First-principles data

rhombohedral In3Se4 (indium selenide) (R-3m, no. 166), Ni_{In} defect (3-fold site), on 1 of 12 sublattice sites by r2SCAN+rVV10 (remark: doubtful) -> total magnetization of the cell 1.751 μ_B
rock-salt magnesium selenide, Hf_{Mg} defect, on 1 of 16 sublattice sites by DFT (r2SCAN) (remark: doubtful: the moment doesn't fit the electron count, so bands are partly filled on this k-mesh) -> total magnetization of the cell 1.773 μ_B, maximum local spin moment 0.947 μ_B
La3InO6 (Cmc21), Pb substituting for In, 1 in 4 by DFT (LDA) -> total magnetization of the cell 1 μ_B, maximum local spin moment 0.222 μ_B
triclinic MoPt7N16 (molybdenum platinum nitride) (P1, no. 1), two dopants in close proximity by r2SCAN+D3(BJ) -> total magnetization of the cell 2.001 μ_B, maximum local spin moment 0.653 μ_B
orthorhombic Ru-Al compound RuAl2 (Fddd, no. 70), Co_{Al} defect, on 1 of 16 sublattice sites by PBEsol+U (remark: doubtful: the moment doesn't fit the electron count, so bands are partly filled on this k-mesh) -> total magnetization of the cell 3.393 μ_B, maximum local spin moment 2.282 μ_B
rhombohedral Bi2 Ge1 Te4 (R-3m, no. 166), Re_{Bi} defect, on 1 of 8 sublattice sites by mBEEF -> total magnetization of the cell 2 μ_B, maximum local spin moment 1.292 μ_B
wurtzite cadmium(II) sulfide, Ti_{Cd} defect, with 25% titanium by TM -> total magnetization of the cell 1.963 μ_B, maximum local spin moment 1.467 μ_B
4H-tin(IV) sulfide (P63mc, no. 186), Cr_{Sn} defect, on 1 of 8 sublattice sites by DFT (LDA) (remark: doubtful: the moment doesn't fit the electron count, so bands are partly filled on this k-mesh) -> total magnetization of the cell 2.439 μ_B, maximum local spin moment 2.496 μ_B
trigonal CaRu2O6 (calcium ruthenium oxide) (P-31m, no. 162), neutral Va_{O} defect, simulation box of 27 atoms by r2SCAN+D3(BJ)-ATM -> total magnetization of the cell 6 μ_B, maximum local spin moment 1.654 μ_B
triclinic Ba1 La1 Mn1 Nb1 O6 (P1, no. 1), neutral Va_{O} defect (site 1 of 6), simulation box of 30 atoms by DFT (r2SCAN) (remark: not the ground state) -> total magnetization of the cell 13 μ_B, maximum local spin moment 4.270 μ_B
trigonal Cd3 Hg3 S4 Se2 (P3m1, no. 156), P_{Se} defect (next to 4 Cd), on 1 of 6 sublattice sites by hybrid DFT (HSE06) (remark: doubtful) -> total magnetization of the cell 0.000 μ_B, maximum local spin moment 0.046 μ_B
rhombohedral Mn2Cr3AlSe8 (manganese chromium aluminum selenide) (R-3m, no. 166), As_{Se} defect (next to 3 Cr and 1 Mn), on 1 of 16 sublattice sites by AK13 -> total magnetization of the cell 37 μ_B, maximum local spin moment 4.402 μ_B
Pb2ZrTiO6 (R3m), In substituting for Pb (site 2 of 2), 1 in 8 by WC -> total magnetization of the cell 1 μ_B, maximum local spin moment 0.504 μ_B
chalcopyrite copper gallium selenide, Hf_{Ga} defect, with 12.5% hafnium by DFT (r2SCAN) -> total magnetization of the cell 0.926 μ_B, maximum local spin moment 0.451 μ_B
VSnS3Se (Ima2), Cl substituting for Se, 25% Cl by HISS -> total magnetization of the cell 5.002 μ_B, maximum local spin moment 1.820 μ_B
HfSnSe2Te2 (P-3m1), V substituting for Hf, 1 in 4 by r2SCAN+rVV10 (remark: doubtful) -> total magnetization of the cell 1.884 μ_B
trigonal Sr2OsO6 (strontium osmium oxide) (P-3, no. 147), neutral Va_{O} defect, simulation box of 27 atoms by DFT (r2SCAN) -> total magnetization of the cell 2 μ_B, maximum local spin moment 0.582 μ_B
hexagonal magnesium boronitride (P63/mmc, no. 194), Mn_{Mg} defect (3-fold site), on 1 of 24 sublattice sites by r2SCAN+rVV10 -> total magnetization of the cell 5 μ_B, maximum local spin moment 4.023 μ_B
wurtzite indium(III) phosphide, Ni_{In} defect, on 1 of 18 sublattice sites by vdW-DF2 (remark: doubtful: the moment doesn't fit the electron count, so bands are partly filled on this k-mesh) -> total magnetization of the cell 1.5 μ_B, maximum local spin moment 0.703 μ_B
rhombohedral K1 Sc1 Se1 Te1 (R3m, no. 160), neutral Va_{Se} defect, simulation box of 28 atoms by DFT (r2SCAN) (remark: doubtful: the moment doesn't fit the electron count, so bands are partly filled on this k-mesh) -> total magnetization of the cell 1.553 μ_B, maximum local spin moment 0.140 μ_B
LaY3Sc4O12 (Pm), Pb substituting for Sc (site 2 of 2), 1 in 8 by r2SCAN+rVV10 -> total magnetization of the cell 1 μ_B, maximum local spin moment 0.206 μ_B
CaGe2O5 (Pbam), Fe substituting for Ge (6-fold site), 1 in 8 by DFT (PBEsol) -> total magnetization of the cell 2 μ_B, maximum local spin moment 1.603 μ_B
monoclinic CdZn2O3 (cadmium zinc oxide) (P21, no. 4), neutral Va_{Zn} defect (site 1 of 2), simulation box of 24 atoms by DFT (LDA) (remark: doubtful: the moment doesn't fit the electron count, so bands are partly filled on this k-mesh) -> total magnetization of the cell 1.75 μ_B, maximum local spin moment 0.331 μ_B
rhombohedral zinc fluorotitanate (R-3, no. 148), Ga_{Zn} defect, on 1 of 4 sublattice sites by r2SCAN+D3(BJ)-ATM -> total magnetization of the cell 1 μ_B, maximum local spin moment 0.266 μ_B